Computed values

Formula & Symmetry & Case & Functional & Remark & Result \\
\hline
Y₂CoTiO₆ & P2₁/c, monoclinic & at T = 300 K & r²SCAN+U & - & lattice thermal conductivity (kL) 4.7 W/mK; isotopically pure lattice thermal conductivity 4.7 W/mK; phonon thermal conductivity for a grain size of 100 nm 3.3 W/mK; thermal diffusivity due to phonons 1.6 mm²/s; constant-volume heat capacity 2.86 MJ/(m³ K); heat-capacity-weighted phonon–phonon linewidth in per cent of frequency 2.6 \\
BaMo₂O₄(PO₄)₂ & P2₁/c, monoclinic & hole-type charge carriers & r²SCAN + spin-orbit coupling & The holes are so heavy that they may hop rather than move in bands, which the calculation assumes & 900 K Seebeck coefficient when doped to 1e+18 carriers per cubic centimeter 843 uV/K; 900 K Seebeck coefficient when doped to 1e+19 carriers per cubic centimeter 644 uV/K; 900 K Seebeck coefficient when doped to 1e+20 carriers per cubic centimeter 446 uV/K; 900 K Seebeck coefficient when doped to 1e+21 carriers per cubic centimeter 246 uV/K \\